We ran r2SCAN+rVV10 on an O atom (bonded to C) of intact adsorbed CO on AlN(0001), with three F for every four top Al atoms (coverage 1.00 per nm²) (remark: the slab has an unscreened polarization field; a bond of the surface opens) and found that its bond length O-C is 1.12 Å and its height above the adsorbate-free surface's top heavy atom is 1.4 Å.
We ran r2SCAN+rVV10 on an O atom (in CO; bonded to C) of the adsorbed product of the step Ni(CO)4 → Ni(CO)3* + CO* on clean Al(111) (at a coverage of 0.91/nm²) (remark: the product may have lower forms) and found that its bond length O-C is 1.15 Å and its height above the adsorbate-free surface's top heavy atom is 3.1 Å.
When the O–Mg complex (O_i–Mg_Si) in 4H-SiC (P6_3mc) (polytype 4H, total charge Q = +1, local symmetry Cs) is calculated with r2SCAN, the bond length O-C (at the defect) is 1.329 Å and the net spin moment is 1 μB.
We ran r2SCAN+rVV10 on an O atom (in a molecule with no bond to the surface; bonded to C and Si; one of 3 alike) of intact adsorbed (3-aminopropyl)triethoxysilane on (0001)-oriented α-Al2O3 with its surface hydroxylated to 15.3 bridging OH per nm² (at a coverage of 0.73/nm²) and found that its bond length O-C is 1.42 Å, its bond length O-Si is 1.64 Å and its height above the adsorbate-free surface's top heavy atom is 4.9 Å.
When an O atom (bonded to C and Hf, and to Zr of the surface; one of 2 alike) of intact adsorbed Hf(OMe)4 on hydroxylated m-ZrO2(-111) slab with 4.5 bridge-bonded OH per nm² of surface (at a coverage of 0.75/nm²) is calculated with r2SCAN+rVV10 (remark: a bond of the surface opens), the bond length O-C is 1.42 Å, the bond length O-Hf is 2.08 Å, the bond length O-Zr (to the surface) is 2.27 Å and the height above the adsorbate-free surface's top heavy atom is 0.7 Å.
We ran r2SCAN+rVV10 on an O atom (bonded to C, and to Mg of the surface; one of 2 alike) of intact adsorbed CoCp(CO)2 on clean MgO(100) (at a coverage of 0.71/nm²) and found that its bond length O-C is 1.16 Å, its bond length O-Mg (to the surface) is 2.46 Å and its height above the adsorbate-free surface's top heavy atom is 2.5 Å.
We ran r2SCAN+rVV10 on an O atom (in C6H14O2Ti; bonded to C and Ti, and to Hf of the surface) of the adsorbed product of the step O-H* + O-Ti(OiPr)3* → (O)2Ti(OiPr)2* + iPrOH (earlier: Ti(OiPr)4 binds at O-H and loses OiPr as iPrOH) on hydroxylated monoclinic HfO2(-111), with 2.3 terminal OH and 2.3 bridging OH per nm² (coverage 0.76 per nm²) (remark: the product may have lower forms) and found that its bond length O-C is 1.45 Å, its bond length O-Ti is 2.01 Å, its bond length O-Hf (to the surface) is 2.18 Å and its height above the adsorbate-free surface's top heavy atom is 0.4 Å.